DFT results

Task: estimate the TM result for Co2Pd2PtMn4 in C2/m, #12 (remark: doubtful: it includes the strain energy of another functional's geometry).
Answer: formation energy referenced to the C2/m phases of Co2Pd3Mn4 and Co2Pt3Mn4 -5.101 meV atom⁻¹